Compound, Symmetry, Theory, Result
AlAuLa2Te5, No. 36, r²SCAN+rVV10, average La Bader charge 1.73 e; average Au Bader charge -0.47 e; average Al Bader charge 1.94 e; average Te Bader charge -0.99 e
KCu5V3O13, P-1, r²SCAN shifted to the HSE06 gap, principal refractive index at 589 nm (axis inclined 26° to c) 2.16; RI at 589 nm (vibration direction 25° from a) 2.24; principal refractive index at 589 nm (17° from b) 2.30
CaLa2Te3, P-3m1, r²SCAN+rVV10, average Bader volume per Ca atom 14.8 Å3; average Bader volume per La atom 24.8 Å3; average Bader volume per Te atom 44.8 Å3
Ba2Fe3HP6O22, P-1, r²SCAN+U, electron density-of-states effective mass 19 m₀; effective conduction band density of states (300 K) 2.1e+21 per cm³; energy separation to the next conduction band of the same spin 0.00 eV; hole mass 15 m₀; hole density-of-states effective mass 7.2 m₀; effective DOS N_v (T = 300 K) 4.9e+20 per cm³
NaCuScCl6, C2, HSE, largest unsigned sphere-projected magnetic moment among copper sites 0.68 μB
Pd8GaSn2, Immm, r²SCAN, imaginary part of the interband dielectric function at 0.5 eV 73; imaginary part of the interband dielectric function at 0.75 eV 35; imaginary part of the interband dielectric function at 1 eV 24; imaginary part of the interband dielectric function at 1.25 eV 20; imaginary part of the interband dielectric function at 1.5 eV 18; imaginary part of the interband dielectric function at 2 eV 14
NaCa2C3H, P4/mbm, r²SCAN, electron effective mass m* 0.94 m₀
Ca2Cu3PdSb4, No. 115, r²SCAN, Pd 4d electron count per atom (filled states) 9.5; centroid of the occupied Pd 4d PDOS (E_F = 0) -3.14 eV; Cu 3d electron count per atom (filled states) 9.8; centroid of the occupied Cu 3d PDOS (E_F = 0) -3.35 eV; Sb 5s electron count per atom (filled states) 1.7; centroid of the occupied Sb 5s PDOS (E_F = 0) -9.70 eV